First-principles data

At the r2SCAN level, BaSrB2O5 (#1) shows a lowest optical phonon frequency at Γ (imaginary shown as negative) of 87.78 cm^-1, a direction-averaged optical dielectric constant of 2.801 and a zero-frequency electronic refractive index (directional average) of 1.674. According to r²SCAN+rVV10, ZnSn3O4 (#25) has a lowest optical phonon frequency at Γ (imaginary shown as negative) of 71.83 cm^-1. According to HSE06, InGa3N4 (R3m) (+1.5% shear strain between [1-100] and [11-20]) has a lowest optical phonon frequency at Γ (imaginary shown as negative) of 78.68 cm^-1. According to r²SCAN+D3(BJ), Ga2In2Te5Se (#8) has a lowest optical phonon frequency at Γ (imaginary shown as negative) of 24.80 cm^-1. According to HSE12s, HfMnAu4 (#123) has a lowest optical phonon frequency at Γ (imaginary shown as negative) of 61.93 cm^-1. According to SevenNet-l3i5 (machine-learned potential), Cs2Ga2As2O (#12) ([100], [010] shear strain component = +2.25%) has a lowest optical phonon frequency at Γ (imaginary shown as negative) of 40.65 cm^-1. At the PBEsol level, YHfPt4Zn2 (P-6m2) shows a lowest optical phonon frequency at Γ (imaginary shown as negative) of 59.05 cm^-1, a basal-plane ρe-ph at 300 K of 17.55 μΩ·cm, an e-ph resistivity at 300 K (I ∥ c) of 24.56 μΩ·cm, an electron-phonon coupling parameter of 0.287 and an electronic mean free path ℓ at 300 K of 8.689 nm. At the r2SCAN level, WTiSi3C5 (P3m1) (-2.4% uniaxial strain along [11-20], other dimensions held) shows a lowest optical phonon frequency at Γ (imaginary shown as negative) of 72.78 cm^-1. At the HSE06 level, BaP3 (C2/m) shows a lowest optical phonon frequency at Γ (imaginary shown as negative) of 69.10 cm^-1. According to r2SCAN, CuPN2 (I-42d) has a lowest optical phonon frequency at Γ (imaginary shown as negative) of 121.0 cm^-1 and a lattice thermal conductivity in the c direction at 300 K of 18.97 W/m·K. At the optPBE-vdW level, Fr2K2OI2 (#139) shows a lowest optical phonon frequency at Γ (imaginary shown as negative) of 26.09 cm^-1. According to HISS, ScInY2N4 (#12) has a lowest optical phonon frequency at Γ (imaginary shown as negative) of 115.8 cm^-1. At the PBEsol level, YCu2Zn3 (#191) shows a lowest optical phonon frequency at Γ (imaginary shown as negative) of 81.95 cm^-1, a basal-plane ρe-ph at 300 K of 16.14 μΩ·cm, an e-ph resistivity at 300 K (I ∥ c) of 11.84 μΩ·cm, an electron-phonon coupling parameter of 0.391 and an electronic mean free path ℓ at 300 K of 7.920 nm. At the PBEsol level, BaRhSi2 (#166) shows a lowest optical phonon frequency at Γ (imaginary shown as negative) of 102.6 cm^-1, a basal-plane ρe-ph at 300 K of 40.48 μΩ·cm, an e-ph resistivity at 300 K (I ∥ c) of 110.2 μΩ·cm, an electron-phonon coupling parameter of 0.803 and an electronic mean free path ℓ at 300 K of 2.660 nm. At the MACE-MPA-0 (machine-learned potential) level, HfPd4Au (#216) shows a lowest optical phonon frequency at Γ (imaginary shown as negative) of -60.19 cm^-1. At the PBEsol level, Cd3Sn2S3Se2 (#160) (under 2 GPa) (remark: doubtful: differences from other cells or methods may come from unequal k-meshes, smearings or other settings) shows a lowest optical phonon frequency at Γ (imaginary shown as negative) of 46.24 cm^-1.